Q: What does optPBE-vdW give for RbSrBiBr6 (P312) (remark: doubtful)?
A: The direction-averaged hole mass mh (harmonic mean) is 7.111 m_0.

Task: estimate the DFT (PBEsol) result for GaBP2 (R3m) (remark: doubtful: the gap is so narrow that the bands may be inverted).
Answer: direction-averaged hole mass mh (harmonic mean) 0.260 m_0

Q: What does SCAN+rVV10 give for Li2In2TeSe3 (C2)?
A: The direction-averaged hole mass mh (harmonic mean) is 0.455 m_0.

Q: What does DFT-LDA give for ScInAl2N4 (R3m)?
A: The direction-averaged hole mass mh (harmonic mean) is 0.703 m_0.

Task: estimate the HLE17 result for BiGaWO6 (P312).
Answer: direction-averaged hole mass mh (harmonic mean) 0.638 m_0

Q: What does DFT (r2SCAN) give for InGa5P3As3 (P3m1)?
A: The direction-averaged hole mass mh (harmonic mean) is 0.259 m_0.

Task: estimate the DFT (PBEsol) result for MgCu2SiO3Se (Cm) (remark: doubtful).
Answer: direction-averaged hole mass mh (harmonic mean) 0.836 m_0

Task: estimate the r²SCAN+D3(BJ) result for La2In2O2Se3S (Pmc2_1).
Answer: direction-averaged hole mass mh (harmonic mean) 1.377 m_0